Simulation summary

SiGe (R-3m) by B1WC -> calculated VBM–CBM gap 1.09 eV; vs lab value: Si0.5Ge0.5 (alloy, amorphous): optical gap 1.43 eV (film, hydrogenated a-Si,Ge:H, about 50 at.% Ge, magnetron sputtered, Tauc plot)
Mg4Zn2In (R-3m, rhombohedral) by DFT-PBEsol -> calculated VBM–CBM gap 0.00 eV
LiAgAl2Se3Te (P1) by AM05 -> mean atomic volume 25.2 Å^3/atom
LaIr2B2N (I4/mmm, tetragonal), under uniaxial strain of +1.6% in the [001] direction, other dimensions fixed by DFT (r2SCAN) (remark: without LO-TO splitting) -> highest phonon wavenumber at q = 0 (without LO–TO splitting) 1010 cm^-1
LiIrS2 (P-3m1, trigonal) by TPSSh -> calculated VBM–CBM gap 1.90 eV
RbLiAg2Te2 (P-3m1, trigonal) by DFT-PBEsol -> calculated VBM–CBM gap 0.62 eV
Cs2MgIBr3 (Immm, orthorhombic) by DFT-PBEsol -> formation enthalpy -1.73 eV atom⁻¹
CsSiH3 (P21/m) by PET-OMAD-S (machine-learned potential) -> polycrystalline shear modulus in the Voigt-Reuss-Hill approximation 5.29 GPa, Young's modulus (Voigt–Reuss–Hill average) 13.44 GPa, Poisson's ratio (Hill) 0.271, aggregate compressional wave velocity V_P 2.448 km/s, polycrystalline shear wave velocity 1.373 km/s, Θ_D (elastic) 169.2 K